First-principles data

r2SCAN+rVV10 gives amorphous Hf76Ti24 oxide (remark: a learned potential made the glass; this method failed its lab check; its conductivities tend to be low) a Allen-Feldman thermal conductivity (100 K) of 0.396 W/(m K), a Allen-Feldman thermal conductivity (150 K) of 0.561 W/(m K), a Allen-Feldman thermal conductivity (200 K) of 0.690 W/(m K), a Allen-Feldman thermal conductivity (250 K) of 0.785 W/(m K), a Allen-Feldman thermal conductivity (400 K) of 0.943 W/(m K) and a Allen-Feldman thermal conductivity (500 K) of 0.993 W/(m K).

r2SCAN+rVV10 gives non-crystalline silicon-boron (43 at.% Si and 57 at.% B, ρ = 2.421 g/cm³) (remark: a learned potential made the glass; this method failed its lab check; its conductivities tend to be low) a Allen-Feldman thermal conductivity (600 K) of 0.905 W/(m K).

r2SCAN+rVV10 gives non-crystalline indium tin oxide (Sn/(In+Sn) = 0.35) (remark: a learned potential made the glass; this method failed its lab check; its conductivities tend to be low) a Allen-Feldman thermal conductivity (100 K) of 0.434 W/(m K), a Allen-Feldman thermal conductivity (150 K) of 0.570 W/(m K), a Allen-Feldman thermal conductivity (200 K) of 0.666 W/(m K), a Allen-Feldman thermal conductivity (250 K) of 0.732 W/(m K), a Allen-Feldman thermal conductivity (400 K) of 0.833 W/(m K) and a Allen-Feldman thermal conductivity (500 K) of 0.863 W/(m K).

r2SCAN+rVV10 predicts that amorphous Si65Y27Al8 oxide (remark: a learned potential made the glass; this method failed its lab check; its conductivities tend to be low) has a Allen-Feldman thermal conductivity (600 K) of 0.893 W/(m K).

r2SCAN+rVV10 gives non-crystalline Se0.49Ge0.4Ga0.11 (remark: a learned potential made the glass; this method failed its lab check; its conductivities tend to be low) a Allen-Feldman thermal conductivity (600 K) of 0.221 W/(m K).

r2SCAN+rVV10 predicts that non-crystalline BCNH (atomic ratio B:C:N:H = 45:5:40:10, ρ = 2.497 g/cm³) (remark: a learned potential made the glass; this method failed its lab check; its conductivities tend to be low) has a Allen-Feldman thermal conductivity (600 K) of 2.44 W/(m K).

r2SCAN+rVV10 predicts that non-crystalline Ge0.44Se0.36Sb0.2 (remark: a learned potential made the glass; this method failed its lab check; its conductivities tend to be low) has a Allen-Feldman thermal conductivity (600 K) of 0.189 W/(m K).

r2SCAN+rVV10 gives non-crystalline Ta0.82Zr0.1Si0.08Ox (remark: a learned potential made the glass; this method failed its lab check; its conductivities tend to be low) a Allen-Feldman thermal conductivity (600 K) of 0.763 W/(m K).

r2SCAN+rVV10 gives amorphous Hf92Al8 oxide (remark: a learned potential made the glass; this method failed its lab check; its conductivities tend to be low) a Allen-Feldman thermal conductivity (100 K) of 0.397 W/(m K), a Allen-Feldman thermal conductivity (150 K) of 0.553 W/(m K), a Allen-Feldman thermal conductivity (200 K) of 0.676 W/(m K), a Allen-Feldman thermal conductivity (250 K) of 0.768 W/(m K), a Allen-Feldman thermal conductivity (400 K) of 0.919 W/(m K) and a Allen-Feldman thermal conductivity (500 K) of 0.966 W/(m K).

r2SCAN+rVV10 predicts that non-crystalline Se0.72Ga0.28 (remark: a learned potential made the glass; this method failed its lab check; its conductivities tend to be low) has a Allen-Feldman thermal conductivity (600 K) of 0.174 W/(m K).

r2SCAN+rVV10 gives non-crystalline Hf0.63Ti0.2La0.17O1.92 (remark: a learned potential made the glass; this method failed its lab check; its conductivities tend to be low) a Allen-Feldman thermal conductivity (100 K) of 0.386 W/(m K), a Allen-Feldman thermal conductivity (150 K) of 0.535 W/(m K), a Allen-Feldman thermal conductivity (200 K) of 0.650 W/(m K), a Allen-Feldman thermal conductivity (250 K) of 0.734 W/(m K), a Allen-Feldman thermal conductivity (400 K) of 0.871 W/(m K) and a Allen-Feldman thermal conductivity (500 K) of 0.914 W/(m K).

r2SCAN+rVV10 predicts that non-crystalline Se0.31Te0.28Ge0.22As0.19 (remark: a learned potential made the glass; this method failed its lab check; its conductivities tend to be low) has a Allen-Feldman thermal conductivity (600 K) of 0.135 W/(m K).

r2SCAN+rVV10 gives glassy Se<sub>70</sub>As<sub>17</sub>Sb<sub>13</sub> (remark: a learned potential made the glass; this method failed its lab check; its conductivities tend to be low) a Allen-Feldman thermal conductivity (100 K) of 0.135 W/(m K), a Allen-Feldman thermal conductivity (150 K) of 0.143 W/(m K), a Allen-Feldman thermal conductivity (200 K) of 0.145 W/(m K), a Allen-Feldman thermal conductivity (250 K) of 0.147 W/(m K), a Allen-Feldman thermal conductivity (400 K) of 0.149 W/(m K) and a Allen-Feldman thermal conductivity (500 K) of 0.149 W/(m K).

r2SCAN+rVV10 predicts that non-crystalline Si0.56Ca0.44O1.56 (remark: a learned potential made the glass; this method failed its lab check; its conductivities tend to be low) has a Allen-Feldman thermal conductivity (100 K) of 0.433 W/(m K), a Allen-Feldman thermal conductivity (150 K) of 0.578 W/(m K), a Allen-Feldman thermal conductivity (200 K) of 0.670 W/(m K), a Allen-Feldman thermal conductivity (250 K) of 0.732 W/(m K), a Allen-Feldman thermal conductivity (400 K) of 0.836 W/(m K) and a Allen-Feldman thermal conductivity (500 K) of 0.873 W/(m K).

r2SCAN+rVV10 predicts that non-crystalline silicon zirconium oxynitride (Si0.87Zr0.13O0.669N0.887) (remark: a learned potential made the glass; this method failed its lab check; its conductivities tend to be low) has a Allen-Feldman thermal conductivity (100 K) of 0.426 W/(m K), a Allen-Feldman thermal conductivity (150 K) of 0.655 W/(m K), a Allen-Feldman thermal conductivity (200 K) of 0.829 W/(m K), a Allen-Feldman thermal conductivity (250 K) of 0.960 W/(m K), a Allen-Feldman thermal conductivity (400 K) of 1.20 W/(m K) and a Allen-Feldman thermal conductivity (500 K) of 1.28 W/(m K).

r2SCAN+rVV10 gives amorphous Ge25Te40Se35 (remark: a learned potential made the glass; this method failed its lab check; its conductivities tend to be low) a Allen-Feldman thermal conductivity (100 K) of 0.117 W/(m K), a Allen-Feldman thermal conductivity (150 K) of 0.122 W/(m K), a Allen-Feldman thermal conductivity (200 K) of 0.124 W/(m K), a Allen-Feldman thermal conductivity (250 K) of 0.125 W/(m K), a Allen-Feldman thermal conductivity (400 K) of 0.126 W/(m K) and a Allen-Feldman thermal conductivity (500 K) of 0.126 W/(m K).